{"compound": "CuZr4Te8", "space_group": "F-43m, #216", "method": "r²SCAN+rVV10", "average Bader charge of Cu [e]": 0.24, "average Bader charge of Zr [e]": 1.75, "average Bader charge of Te [e]": -0.91}
{"compound": "Ti2Ga3", "space_group": "P4/m, #83", "method": "r2SCAN meta-GGA", "average Bader charge of Ti [e]": 1.05, "average Bader charge of Ga [e]": -0.70}
{"compound": "ZrTi2S", "space_group": "Pnma, #62", "method": "r2SCAN meta-GGA", "average Bader charge of Zr [e]": 0.79, "average Bader charge of Ti [e]": 0.54, "average Bader charge of S [e]": -1.86}
{"compound": "La2Ni2O5", "space_group": "C2/c", "method": "r²SCAN+U", "average Bader charge of La [e]": 2.11, "average Bader charge of Ni [e]": 1.11, "average Bader charge of O [e]": -1.29}
{"compound": "Cs3La2NpTe6", "space_group": "C2/m, #12", "method": "r²SCAN+rVV10", "average Bader charge of Cs [e]": 0.76, "average Bader charge of La [e]": 1.76, "average Bader charge of Np [e]": 1.70, "average Bader charge of Te [e]": -1.25}
{"compound": "ZrAu3Zn6", "space_group": "P21/m", "method": "r2SCAN meta-GGA", "average Bader charge of Zr [e]": 1.49, "average Bader charge of Au [e]": -0.91, "average Bader charge of Zn [e]": 0.21}
{"compound": "AgGa(SeO3)2", "space_group": "Pnma, #62", "method": "r2SCAN meta-GGA", "average Bader charge of Ag [e]": 0.74, "average Bader charge of Ga [e]": 2.08, "average Bader charge of Se [e]": 2.07, "average Bader charge of O [e]": -1.16}
{"compound": "CrFe5", "space_group": "C2/m", "method": "r2SCAN meta-GGA", "average Bader charge of Cr [e]": 0.45, "average Bader charge of Fe [e]": -0.09}
{"compound": "Sr8AgIn2", "space_group": "C2/m, #12", "method": "r2SCAN meta-GGA", "average Bader charge of Sr [e]": 1.07, "average Bader charge of Ag [e]": -2.79, "average Bader charge of In [e]": -2.88}
{"compound": "TmCo4B", "space_group": "P6/mmm", "method": "r2SCAN meta-GGA", "average Bader charge of Tm [e]": 1.60, "average Bader charge of Co [e]": -0.28, "average Bader charge of B [e]": -0.50}
{"compound": "Tl2HgAuCl6", "space_group": "C2/m", "method": "r²SCAN+rVV10", "average Bader charge of Tl [e]": 0.78, "average Bader charge of Hg [e]": 0.88, "average Bader charge of Au [e]": 0.69, "average Bader charge of Cl [e]": -0.52}
{"compound": "Pt4GaSi", "space_group": "P4/mmm, #123", "method": "r2SCAN meta-GGA", "average Bader charge of Pt [e]": -0.64, "average Bader charge of Ga [e]": 0.93, "average Bader charge of Si [e]": 1.63}